AgCuAl2O4 in P-6m2 was studied in DFT-r2SCAN, where its largest eigenvalue of κ_lat (r2SCAN, phonon BTE, T = 300 K) equals 45.30 W/m·K.
Within DFT-r2SCAN, CrV₂Ti(101) surface in Immm is found to have a work function of 3.96 eV.
Within r²SCAN0, Ga₃LiCs₂F₁₂ in R-3m is found to have a formation energy from the elements of -3.14 eV atom⁻¹.
AlGaO₂ in R-3m was studied in Boltzmann equation in the hybrid HSE06, where its highest-to-lowest directional ratio of lattice thermal conductivity κ_l at 300 K obtained by solving the BTE with HSE06 equals 1.89, its LTC in the most thermally resistive direction at 300 K from the phonon Boltzmann equation at the HSE06 level equals 23.37 W/m·K, its average frequency-normalised phonon broadening at 300 K at the HSE06 level equals 1.1 % and its direction-averaged lattice thermal conductivity κ_lat at 300 K from the HSE06 phonon BTE equals 37.24 W/m·K.
MgHgCd2Se4 in I-42m was studied in r²SCAN with spin-orbit coupling, where its r²SCAN-calculated overall uniaxial share of spin polarisation at the valence band edge equals 50 %, its r2SCAN spin splitting at the conduction band minimum equals 0.000 meV, its r²SCAN linear spin-splitting constant α_CBM equals 0.03 eV Å, its Rashba contribution to the spin texture at the conduction band edge (r2SCAN) equals 0.00 % and its r2SCAN VBM valley splitting equals 0.000 meV.
Within Boltzmann equation in r²SCAN, Au₃PbO₆ in R-3 (temperature: 300) is found to have a mean phonon thermal conductivity at 300 K calculated with the r2SCAN functional of 2.31 W/m·K, a lowest directional κ_L at 300 K (r2SCAN, phonon BTE) of 1.93 W/m·K, a lattice thermal conductivity anisotropy ratio κ_max/κ_min at 300 K (BTE, r2SCAN) of 1.59, a r2SCAN average phonon linewidth-to-frequency ratio at 300 K of 2.2 % and a r2SCAN BTE coherent share of κ_lat at 300 K of 13.34 %.
Within DFT-r2SCAN, Cu₁₃Pd₃ in Amm2 is found to have a net magnetization of 0.00 μB/atom.
Within linear response in r²SCAN, Al₃CuEr₃Si₂ in P-62m is found to have an electron-phonon coupling strength of 0.39.